BaLu2O4 (Pnma) by AMSET without the carriers' screening of phonons (r²SCAN's bands fitted to HSE06's, with spin-orbit coupling) -> Fröhlich scattering fraction for electrons in the impurity-free crystal at 900 K 99 %, ratio of the maximum n-type power factor along the best axis to the worst-axis power factor at the same carrier concentration (AMSET, 900 K) 11.3, (S²σ)_max along the best-performing axis (n-type, T = 900 K, AMSET) 6.4 μW/(cm K²), AMSET n-type conductivity at 900 K for n = 10¹⁹ cm⁻³ 7 S/cm, electron mobility at n = 10¹⁹ cm⁻³ and 900 K (AMSET) 5 cm² V⁻¹ s⁻¹
Na3Sn4S8 (C2/m) by a learned potential, harmonic, on a structure that the potential relaxed and DFT didn't -> lowest zone-center optical phonon frequency (MLIP, imaginary shown as negative) -42 cm^-1, highest Γ-point phonon frequency without LO-TO splitting (machine-learning potential) 290 cm^-1, lowest phonon frequency at cell-doubling wavevectors from a machine-learning potential (negative if imaginary) -170 cm^-1, MLIP minimum phonon frequency ω_min (negative if imaginary, otherwise 0) -170 cm^-1, maximum phonon frequency (machine-learning potential) 317 cm^-1
MgNi4O8 (Imm2) by r²SCAN+U -> mass density 4.88 g/cm^3, energy relative to competing phases 89 meV/atom
Ta4Nb4Ru (I4/mmm), (301) facet by r²SCAN+rVV10 -> E_vac − EF 4.67 eV